With DFT-r2SCAN, we obtain for V5TaS2 [Immm] a shear modulus of 88.3 GPa, an E-modulus of 225 GPa, a Poisson's coefficient ν of 0.27, a mass per unit volume of 7.51 g/cm3, a bulk modulus B of 162 GPa and a Ranganathan–Ostoja-Starzewski anisotropy index of 0.22.
With DFT-r2SCAN, we obtain for IrMgLaSi2 [I-4m2] a N(EF) including spin-orbit coupling of 0.45 per eV per atom and a cohesive energy including spin-orbit coupling of 5.02 eV per atom.
Calculations on OsNaKO4 [I-4] with DFT-r2SCAN yield a hull distance of 98 meV atom⁻¹, a cohesive energy (E_coh) of 4.51 eV per atom, a mass per unit volume of 3.90 g/cm3 and a spin-orbit-corrected formation energy per atom of -1.457 eV per atom.
Calculations on RhCo3Sc2 [P63/mmc] with DFT-r2SCAN yield a plasma frequency of 2.60 eV, a root-mean-square Fermi velocity of 2.76 ×10⁵ m/s, a bulk resistivity × electron mean free path of 21.4 ×10⁻¹⁶ Ω m², a minimum unscreened plasma frequency of 2.59 eV, a maximum Drude plasma frequency of 2.62 eV and a product of bulk resistivity and mean free path (ρ0λ) along the optimal axis of 20.6 ×10⁻¹⁶ Ω m².
Calculations on Ba6Sb2AsI3 [C2/m] with r2SCAN+rVV10 yield an antimony electric field gradient (Vzz) of 4.74 ×10²¹ V/m², a Sb-site field-gradient asymmetry parameter of 0.00, an absolute value of eQV_zz/h at the antimony nucleus of 62.3 MHz, a highest nuclear quadrupole resonance frequency of antimony of 18.7 MHz, an arsenic electric field gradient (Vzz) of 3.04 ×10²¹ V/m² and an As-site field-gradient asymmetry parameter of 0.00.
Calculations on Sn2InLa [P4/mmm] with DFT-r2SCAN yield a shear modulus of 29.4 GPa, an E-modulus of 75.4 GPa, a Poisson's coefficient ν of 0.28, a mass per unit volume of 7.43 g/cm3, a bulk modulus B of 58.3 GPa and a Ranganathan–Ostoja-Starzewski anisotropy index of 0.41.
Calculations on La6SbTe3S2 [C2/m] with r2SCAN+rVV10 yield an Im ε_inter at ħω = 0.5 eV of 35, an Im ε_inter at ħω = 0.75 eV of 33, an Im ε_inter at ħω = 1 eV of 14, an Im ε_inter at ħω = 1.25 eV of 5.9, an Im ε_inter at ħω = 1.5 eV of 3.4 and an Im ε_inter at ħω = 2 eV of 2.7.
Calculations on Al2MgBr8 [C2/c] with r2SCAN+rVV10 shifted to the HSE06 gap yield a n(589 nm) for E ⊥ bc of 1.82, a refractive index at 589 nm for light polarized along b of 1.83 and a refractive index along the c axis at 589 nm of 1.85.
Calculations on ZrMn3Rh4 [Im-3m] with DFT-r2SCAN yield a plasma frequency of 4.24 eV, a root-mean-square Fermi velocity of 4.77 ×10⁵ m/s, a bulk resistivity × electron mean free path of 15.2 ×10⁻¹⁶ Ω m² and a transport spin polarisation of 2 %.
With DFT-r2SCAN, we obtain for Au3Mg2Sc [P4/mmm] an absolute value of eQV_zz/h at the magnesium nucleus of 0.225 MHz and a highest nuclear quadrupole resonance frequency of magnesium of 0.068 MHz.
Calculations on Sc2NiBaS4 [Cmcm] with DFT-r2SCAN yield a cell volume per atom of 20.1 Å^3/atom.
With DFT-r2SCAN, we obtain for CuFe [Cmme] a mean atoms-in-molecules (AIM) basin volume for Fe of 11.6 Å^3 and a mean atoms-in-molecules (AIM) basin volume for Cu of 11.8 Å^3.
With DFT-r2SCAN, we obtain for Cu2RhSc [I4/mmm] a scandium 3d density of states at the Fermi energy per eV per scandium atom of 0.39, a rhodium 4d density of states at the Fermi energy per eV per rhodium atom of 0.21 and a copper 3d density of states at the Fermi energy per eV per copper atom of 0.041.
Calculations on W2MoSe6 [P3m1] with r2SCAN+rVV10 yield a molybdenum electric field gradient (Vzz) of -7.01 ×10²¹ V/m², a Mo-site field-gradient asymmetry parameter of 0.00, an absolute value of eQV_zz/h at the molybdenum nucleus of 3.73 MHz and a highest nuclear quadrupole resonance frequency of molybdenum of 1.12 MHz.
Calculations on IrRhMg2O6 [R3] with DFT-r2SCAN yield a N(EF) including spin-orbit coupling of 0.16 per eV per atom and a cohesive energy including spin-orbit coupling of 4.92 eV per atom.
With DFT-r2SCAN, we obtain for SrRhCuAs2 [I-4m2] a strontium 4d density of states at the Fermi energy per eV per strontium atom of 0.43, a rhodium 4d density of states at the Fermi energy per eV per rhodium atom of 1.01, a copper 3d density of states at the Fermi energy per eV per copper atom of 0.26, an arsenic 4s density of states at the Fermi energy per eV per arsenic atom of 0.041 and an arsenic 4p density of states at the Fermi energy per eV per arsenic atom of 0.57.
With r2SCAN+rVV10, we obtain for Rb2TeS4 [C2/m] a formation energy from the elements of -0.76 eV per atom.
Calculations on MgYSb [I4/mmm] with r2SCAN+rVV10 yield an yttrium electric field gradient (Vzz) of 0.16 ×10²¹ V/m², an Y-site field-gradient asymmetry parameter of 0.00, a magnesium electric field gradient (Vzz) of -0.88 ×10²¹ V/m², a Mg-site field-gradient asymmetry parameter of 0.47, an absolute value of eQV_zz/h at the magnesium nucleus of 4.23 MHz and a highest nuclear quadrupole resonance frequency of magnesium of 1.22 MHz.
Calculations on BaCo3C4O12 [R3] with r2SCAN+U yield an in-plane (ab) electron effective mass of 43 m0.
With DFT-r2SCAN, we obtain for AuCuSc2C [P4/mmm] a real relative permittivity (n² − k²) at 633 nm of 0.97 and an imaginary part of the dielectric constant at a wavelength of 633 nm of 14.
Calculations on Gd2TeSe2 [Immm] with r2SCAN+rVV10 yield a gadolinium electric field gradient (Vzz) of 1.74 ×10²¹ V/m², a Gd-site field-gradient asymmetry parameter of 0.62, an absolute value of eQV_zz/h at the gadolinium nucleus of 53.4 MHz, a highest nuclear quadrupole resonance frequency of gadolinium of 28.3 MHz, a tellurium electric field gradient (Vzz) of -6.51 ×10²¹ V/m² and a Te-site field-gradient asymmetry parameter of 0.66.
Calculations on chalcopyrite ZnGeAs2 [I-42d] with DFT-r2SCAN yield an effective mass of electrons of 0.05 m0.
With DFT-r2SCAN, we obtain for NbMn4Ru [F-43m] an absolute value of eQV_zz/h at the manganese nucleus of 26.3 MHz, a highest nuclear quadrupole resonance frequency of manganese of 7.71 MHz, a ruthenium electric field gradient (Vzz) of -0.96 ×10²¹ V/m², a Ru-site field-gradient asymmetry parameter of 0.00, an absolute value of eQV_zz/h at the ruthenium nucleus of 10.7 MHz and a highest nuclear quadrupole resonance frequency of ruthenium of 3.22 MHz.
With DFT-r2SCAN, we obtain for AuPtNi [I4mm] a nickel electric field gradient (Vzz) of 4.81 ×10²¹ V/m², a Ni-site field-gradient asymmetry parameter of 0.00, an absolute value of eQV_zz/h at the nickel nucleus of 18.8 MHz and a highest nuclear quadrupole resonance frequency of nickel of 9.42 MHz.